DFT results

otherwise H-terminated Si(001)-(2×1), reaction C2H4(g) → C2H4* (addition to dangling bonds; one C atom bonds to each site) at the two atoms of one dimer (bare Si and bare Si), cell cross-section 2.36 nm² parallel to the surface | HSE06-D3(BJ)//r2SCAN+rVV10 with a CCSD(T) cluster correction (remark: not checked against measurements) | adsorption energy before reaction (negative if bound): -0.50 eV | reaction energy (from the separated reactants to the product): -2.28 eV